{"compound": "YTeCl", "system": "two-dimensional (2D) nanosheet", "method": "r2SCAN", "avg. NN distance r_NN [angstrom]": 2.904, "thickness t measured between outermost atomic centres [angstrom]": 3.204, "a [angstrom]": 4.222, "⟨d_NN⟩ (Y site, 6-fold coordination) [angstrom]": 2.917}
{"compound": "orthorhombic Rb₂I₃BrF₂", "space_group": "Cmcm, orthorhombic", "system": "Amm2-ordered, unlike-pair fraction 50%", "method": "SOGGA", "electron effective mass [m_0]": 0.38}